DFT results

Crystal & Symmetry & System & Theory & Surface energy per unit area [J m⁻²] \\
\hline
Nb3Ir5 & Cmmm & (221) surface & DFT-r2SCAN & 2.44 \\